DFT results

Calculations on CeAu4Si2 [Cmmm] with SevenNet-l3i5 (machine-learned potential) yield a mean atomic volume of 19.0 Å³ per atom.